DFT (r2SCAN) predicts that a neutral Zn-on-Te antisite defect (site 1 of 2) in ZnBeTe2 (Pmc21) (32-atom cell, from the pure elements) has a ΔE_f of 4.2 eV.
DFT (r2SCAN) gives a neutral missing Ti atom in TiRb2BrI5 (I4mm) (36-atom cell, from the pure elements) (remark: doubtful: the cell's symmetry or starting geometry may have kept it from a lower structure) a ΔE_f of 5.5 eV.